Simulation summary

[PBEsol] α-cristobalite SiO2(101) with 4.9 single silanols per nm², band of the O-H stretch of OH bonded to Hf and Ti (one mode per cell) at the reacting site after the step Hf-O-H* + TiCl4 → Hf-O-TiCl3* + HCl (earlier: HfCl4 binds at O-H and loses Cl as HCl, then H2O replaces the grafted group's Cl with OH, releasing HCl (three times)), 1.6 nm² cell (remark: not checked against measurements; the product may have lower forms; rough, from few k-points): IR intensity per cell summed over both in-plane directions = 120 km/mol
[TASK] N_O point defect close to the interface of amorphous Al₂O₃ on amorphous InGaZnO₄, 2.6 Å into the amorphous Al2O3 from interface 2, at a site bonded to 2 Al (remark: one site in one model; one charge is only metastable; the glass itself may hold the carrier; includes a wider rearrangement of the stack; not converged with the cell's size; an unsure charge correction; its depth differs with its charge; the same calculation in HSE06 missed its lab check): E(+5/+4) − EV, with EV of amorphous InGaZnO₄ = 0.05 eV
[optB88-vdW//rev-vdW-DF2] the reaction Ta(CH3OH)(CH3O)3(NH)* → Ta(CH3O)3(NH)* + CH3OH* on N-terminated ε-TaN(10-11) (remark: the same calculation in rev-vdW-DF2 missed its lab check): Ea from the adsorbed reactant = 0.30 eV
[HSE06 ΔSCF on r²SCAN+rVV10 geometries] bare monoclinic HfO2(-111), C atom (bonded to 3 H and C; one of 2 alike) of intact adsorbed Ru(EtCp)2, coverage 0.76 per nm² (remark: not checked against measurements): core-level C 1s binding-energy shift (relative to C bonded to 3 H and C in gaseous Ru(EtCp)2) = 0.05 eV
[optB88-vdW//rev-vdW-DF2] reaction HI* → H* + I* on Ru(0001) precovered with 1.3 dmbd per nm², 1.59 nm² cell, dmbd: 2,3-dimethylbutadiene (remark: the same calculation in rev-vdW-DF2 missed its lab check on clean surfaces' barriers; the clean surface's value is doubtful; the clean surface's cell may differ in width): TS energy shift, covered minus clean surface, gas-referenced = 0.26 eV
[PBEsol ΔSCF on r²SCAN+rVV10 geometries] hydrogen-passivated Si₀.₅Ge₀.₅(100)-2×1 surface (one H on each dimer atom), W atom (in F5W; bonded to 5 F, and to Si of the surface) of the adsorbed product of the step Si-H* + WF6 → Si-WF5* + HF, coverage 0.82 per nm² (remark: not checked against measurements; one random arrangement of the alloy; the product may have lower forms; less sure, as electrons probably drifted into a level that the hole pulls down; less sure for a transition metal in a compound): EB(W 4f7/2) − EB(W 4f7/2 of W bonded to 6 F in gas-phase WF₆) = -5.60 eV
[r²SCAN] amorphous In-Zn oxide (In:Zn = 2:1), O atom (bonded to 3 In and 1 Zn; 3.65 Å from the defect) (the lower in coupling of 2 such) at interstitial H (charge -1; as a hydroxyl; nearest metals Zn at 2.5 Å, In at 2.5 Å, Zn at 2.5 Å, In at 2.9 Å and Zn at 3.1 Å) (remark: such values missed their lab check; a learned potential made the glass; it may ionize in a larger cell; metals trap two of the electrons, and in HSE06 such forms are almost never as stable as charge +1): ¹⁷O C_Q = -2.52 MHz, EFG asymmetry parameter η = 0.48
[r²SCAN] wurtzite AlN (P63mc), Hf on Al's site next to S on N's site, in its lowest form at each charge (remark: the pair may not be bound; not checked against measurements): lowest principal value of the elastic dipole tensor for q = +2, EF = E_VBM (positive = expansive) = 25.2 eV, middle of the three eigenvalues of the elastic dipole P, charge state q = +2, Fermi level pinned at the VBM, P > 0 for expansion = 25.2 eV, maximum eigenvalue of the elastic dipole tensor Pij for q = +2 and EF = E_VBM (positive = expansive) = 30.4 eV
[ωB97M-V/SMD//B3LYP-D4] the aqueous cleavage of the Si-N bond of Si(NHSiH3)F2-NHSiH3 (a cluster model of silicon nitride) by HF with HCl, 3 further explicit waters, etchant at 1 mol/L, its parts already together, associative path (remark: this method missed its lab check; ωB97M-V's Si-N barriers are far below those from measured etch rates): ΔG‡ at 25 °C (maximum rise in G from the reactants or any prior minimum) = 57.1 kJ/mol, log10 of the reaction rate per bond in 1/s from the Eyring equation at 25 °C with the preassociated etchant complex at 1 M = 2.8
[r²SCAN] amorphous In-Zn oxide (In:Zn = 1:1), O atom (bonded to 3 In; 3.80 Å from the defect) at an O vacancy with one H 2.2 Å away (charge -1; as H on metal; the missing O was bonded to 2 In and 1 Zn; the metals nearest to the vacant site are In at 1.6 Å, In at 1.8 Å, Zn at 2.3 Å, In at 3.2 Å and In at 3.3 Å) (remark: such values missed their lab check; a learned potential made the glass; the structure isn't a minimum in HSE06; it may ionize in a larger cell; metals trap two of the electrons, and in HSE06 such forms are almost never as stable as charge +1): ¹⁷O C_Q = 5.47 MHz, EFG asymmetry parameter η = 0.51
[spin-polarized r²SCAN+rVV10 on geometries relaxed without spin] (001)-oriented polar orthorhombic Hf₀.₅Zr₀.₅O₂ (space group Pca2_1) between short-circuited oxygen-terminated IrO₂(100) electrodes, 8 cation planes thick, ordered alloy, rutile IrO2 strained to fit the film, abrupt single-domain model, polarization counted from cubic fluorite, with 1 O added for each outermost cation at its top interface (remark: not checked against measurements): Eup − E_down per unit area = -0.95 J/m2
[ωB97X-D3(BJ)] the gas-phase protolysis SiH2FN(CH3)2 + HF → SiHF2N(CH3)2 + H2: Δ‡S at 298 K and 1 bar (singlet PES, referenced to separated reactants) = -143.5 J/(mol K), ΔZPE‡ (singlet, relative to separated reactants) = 1.4 kJ/mol
[PBEsol ΔSCF on r²SCAN+rVV10 geometries] clean (101̄0) surface of GaN, C atom (in CH3; bonded to 3 H, and to Ga of the surface) of reacted SiHMe3 (split into C2H7Si (on N) and CH3 (on Ga)), coverage 1.01 per nm² (remark: not checked against measurements; other products may be lower): core-level C 1s binding-energy shift (relative to C bonded to 3 H and Si in gaseous SiHMe3) = -1.35 eV
[rev-vdW-DF2] the reaction TaH3Cp2(g) + 2 SiH3N(CH3)2(g) → TaSi2(s) + 2 CpH(g) + 2 CH3NCH2(g) + 9/2 H2(g) (remark: this method missed its lab check, putting depositions too far uphill): reaction energy from total electronic energies = 2.30 eV, ΔG at 200 °C with each gas at 1 bar = -1.54 eV, ΔG at 300 °C with each gas at 1 bar = -2.25 eV, ΔG at 400 °C with each gas at 1 bar = -2.96 eV
[HSE06] a Si vacancy near the interface of SiO2 on relaxed Si0.5Ge0.5(001), 8.9 Å into the Si0.5Ge0.5 from interface 2, at a site bonded to 2 Ge + 2 Si (remark: one site in one model; not converged with the cell's size; this method missed its lab check; includes rebonding): defect transition level above the valence band of Si₀.₅Ge₀.₅ for charge -1 → -2, without lattice relaxation after the transition = 0.74 eV, E_rel (q: -1 → -2, after the vertical transition) = 0.23 eV, defect transition level above the valence band of Si₀.₅Ge₀.₅ for charge -2 → -1, without lattice relaxation after the transition = 0.30 eV, E_rel (q: -2 → -1, after the vertical transition) = 0.21 eV, mass-weighted structural difference between the equilibrium geometries in charge states -1 and -2 = 10.5 amu^½ Å
[PBE0-D3(BJ)//ωB97X-D3(BJ)] product complex (PC) for PtH₃F₃ + H₂ → PtH₄F₂ + HF (protolysis, gas phase), triplet (remark: not checked against measurements; a species has a lower, rearranged form; strong spin-orbit coupling is left out): ΔH_298 with respect to the isolated reactants = -140.5 kJ/mol